Simulation summary

Formula; Space group; Case; Method; Remark; Result
zinc-blende gallium(III) phosphide; -; complex of a Ga vacancy defect and H at an interstitial site (v_Ga–H_i), energetically preferred configuration in each charge state; HSE06 hybrid DFT; "it may have changed its form; not checked against measurements"; defect level (0/-1) above Ev with -2% biaxial strain in the (001) plane, in the energetically preferred orientation 0.340 eV
diamond cubic elemental silicon; Fd-3m; Rh at an interstitial site (Rh_i), energetically preferred configuration in each charge state; HSE06 hybrid DFT; it may have changed its form; defect level (0/-1) above Ev with -2% biaxial strain in the (001) plane, in the energetically preferred orientation 0.562 eV
zinc-blende AlAs; F-43m; vacancy of As next to interstitial H, in its lowest form at each charge; HSE06 hybrid DFT; "it may have changed its form; not checked against measurements"; defect level (+2/0) above Ev with -2% biaxial strain in the (001) plane, in the energetically preferred orientation 0.583 eV
3C-SiC; F-43m; vacancy of C next to interstitial H, in its lowest form at each charge; HSE06 hybrid DFT; "a charge isn't stable at this strain; not checked against measurements"; "defect level (+1/0) above Ev with -2% biaxial strain in the (001) plane, in the energetically preferred orientation 2.115 eV; defect level (+1/0) above Ev with +2% biaxial strain in the (001) plane, in the energetically preferred orientation 1.935 eV"
zinc-blende ZnSe; -; H at an interstitial site (H_i), energetically preferred configuration in each charge state; HSE06 hybrid DFT; "it may have changed its form; not checked against measurements"; defect level (+1/-1) above Ev with -2% biaxial strain in the (001) plane, in the energetically preferred orientation 1.666 eV
c-indium sesquioxide; -; complex of substitutional F on the O site and F at an interstitial site (F_O–F_i), energetically preferred configuration in each charge state; HSE06 hybrid DFT; "the supercell may bias an open shell's anisotropy; it may have changed its form; not checked against measurements"; defect level (+1/0) above Ev with -2% biaxial strain in the (001) plane, in the energetically preferred orientation 0.370 eV
zinc-blende indium(III) phosphide; F-43m; complex of a P vacancy defect and H at an interstitial site (v_P–H_i), energetically preferred configuration in each charge state; HSE06 hybrid DFT; it may have changed its form; defect level (+2/0) above Ev with -2% biaxial strain in the (001) plane, in the energetically preferred orientation 0.471 eV
BN (boron nitride); F-43m; boron–nitrogen divacancy (v_B–v_N), energetically preferred configuration in each charge state; HSE06 hybrid DFT; "it may have changed its form; not checked against measurements"; defect level (-1/-2) above Ev with -2% biaxial strain in the (001) plane, in the energetically preferred orientation 2.919 eV
zinc-blende Si0.5Ge0.5; F-43m; substitutional Ag on the Si site (Ag_Si), ordered alloy, ground-state structure in each charge state; HSE06 hybrid DFT; "the spin is unsure; a charge isn't stable at this strain; not checked against measurements"; "defect level (+1/0) above Ev with -2% biaxial strain in the (001) plane, in the energetically preferred orientation -0.053 eV; defect level (+1/0) above Ev with +2% biaxial strain in the (001) plane, in the energetically preferred orientation -0.003 eV"